LiAlSi2O6 (C222), substitutional Hg impurity at the Al site, 1/4 substitution
functional: HSE
a: 5.273 angstrom
unit-cell edge length b: 9.365 angstrom
unit-cell parameter c: 5.368 angstrom
doped-site bond distance d_avg, averaged over the 4 nearest neighbours: 2.131 angstrom
volumetric strain based on volume per atom: 1.762 %